DFT results

OH-terminated amorphous SiO2 (4.1 OH nm⁻²), band of the Si-O stretch of OH bonded to Si (mixed with the bend of OH bonded to Si; motion of the slab's own bonds; the higher in wavenumber of 2 such; one mode per cell) at the reacting site after the step O-H* + SiH3(NiPr2) → O-SiH3* + HNiPr2, 1.5 nm² cell by rev-vdW-DF2 (remark: not checked against measurements; one small patch, and a learned potential made the glass; the product may have lower forms) -> IR band intensity per simulation cell (electric field along the surface normal) 1.0 km/mol